## AlH(CH3) adsorbed on Al/Ni-terminated NiAl(110) precovered with 7.5 Cl per nm², 0.94 nm² cell
rev-vdW-DF2 results
shortest bond from adsorbate Al to surface Ni: 2.45 Å
shortest bond from adsorbate Al to surface Al: 2.80 Å
shortest bond from adsorbate H to surface Ni: 1.56 Å
Al-C bond length within the adsorbate: 1.95 Å
C-H bond length within the adsorbate: 1.10 Å
Al-H bond length within the adsorbate: 1.93 Å

## Al(CH3)3 on a clean Ni(111) slab, undissociated, 1.20 molecules/nm²
r2SCAN+rVV10 results
remark: at best metastable, as a reacted form is lower in r2SCAN+rVV10
shortest bond from adsorbate Al to surface Ni: 2.37 Å
shortest bond from adsorbate C to surface Ni: 2.10 Å
largest change in Al-C bond length on adsorption: 0.235 Å
largest change in C-H bond length on adsorption: 0.017 Å